Computed values

amorphous Ga-Zn oxide (Ga:Zn = 5:1), Ga atom (neighbours O at 1.82, 1.86 and 1.87 Å; nearest metal Ga at 3.13 Å; 1.76 Å from the defect) with the most spin in its sphere at an O vacancy with one H 2.3 Å away (charge 0; as H on metal; the missing O was bonded to 3 Ga; the metals nearest to the vacant site are Ga at 1.8 Å, Ga at 2.0 Å, Ga at 2.2 Å, Ga at 3.1 Å and Zn at 3.4 Å); r2SCAN (remark: not checked against measurements; a learned potential made the glass; this method's Ga and In couplings were 30 to 70% too small in two measured radicals; the isotropic part lacks core polarization; this form is never the stable one in HSE06); ⁶⁹Ga isotropic hyperfine coupling constant: 1984 MHz; ⁶⁹Ga principal HFCC (smallest in magnitude): 1906 MHz; intermediate-magnitude principal value of the ⁶⁹Ga hyperfine tensor: 1908 MHz; principal ⁶⁹Ga HFCC (largest in magnitude): 2137 MHz